Calculated properties

formula  symmetry  case  method  result
InTaO4  C2/m  -0.75% uniaxial strain along [010]  PET-MAD-S 1.6 (machine-learned potential)  energy relative to the unstrained cell 0.602 meV/atom; uniaxial stress, positive in tension -1.786 GPa
Al₂Te₅  #36  +1% biaxial strain in the (001) plane  DFT-LDA  volume 31.6 Å³/atom
In3Ga3AlAs7  R3m  on the lattice of In3Ga3AlP7  hybrid DFT (HSE06)  calculated smallest direct gap 1.340 eV
CuCs₃F₆  #2  at 2 GPa  hybrid DFT (HSE06)  lattice constant a 6.434 Å; lattice constant b 6.452 Å; lattice constant c 6.569 Å; density 4.839 g/cm³; mean distance to the nearest neighbour 2.204 Å; shortest distance from Cs to its first shell of neighbours 2.784 Å
Co5Si  P2/m  -  MACE-MPA-0 (machine-learned potential)  highest zone-centre vibration of the computed cell 281.0 cm⁻¹
NaHgBiS4  I-4  -  r²SCAN+SOC  volume 30.1 Å³/atom
FeGeN₂  #194  -  OFR2  net moment 0.45 μB/atom
CuAuZr  #107  -  SevenNet-0 (machine-learned potential)  shear modulus (Hill average) 19.74 GPa; Young's modulus (Hill average) 56.77 GPa; elastic constant C11 159.7 GPa; elastic constant C12 149.6 GPa; elastic constant C13 145.4 GPa; elastic constant C33 181.7 GPa